{"formula": "RaAs2O6(10-11)", "sg": "P-31m", "case": "13.9 Å thick", "xc": "HSE06", "calculated band gap [eV]": 4.9}
{"formula": "Y2RhGa3(10-10)", "sg": "P6_3/mmc", "case": "4.7 Å thick", "xc": "HSE06", "electronic density of states near the Fermi level (within about 0.2 eV) [states/eV per atom]": 0.614}
{"formula": "Cs2NbClI5", "sg": "I4mm", "case": "K_Cs, 25% K-doped", "xc": "HSE06", "electronic density of states near the Fermi level (within about 0.4 eV) [states/eV per atom]": 0.332}
{"formula": "K2CaSn2S4", "sg": "C2/m", "xc": "HSE06", "calculated minimum direct band gap [eV]": 1.717}
{"formula": "ordered Sn0.375Ge0.5625Si0.0625", "sg": "Cm", "case": "Va_Sn (q = 0) (site 1 of 6), 32-atom supercell", "xc": "r2SCAN", "largest displacement magnitude among host-lattice atoms [Å]": 2.400}
{"formula": "AlB2-type YB2", "sg": "P6/mmm", "case": "(10-11) surface, 20.5 Å film", "xc": "r2SCAN", "surface energy per unit area [J/m²]": 1.8}
{"formula": "LiVO2", "sg": "I4_1/amd", "xc": "PBEsol+DMFT", "max. long-lived d moment (PM state) [Bohr magnetons]": 1.640, "maximum instantaneous local moment of a d shell [Bohr magnetons]": 2.069}
{"formula": "Nb4AlB(101)", "sg": "P4/mcc", "case": "7.7 Å thick", "xc": "HSE06", "WF [eV]": 3.8}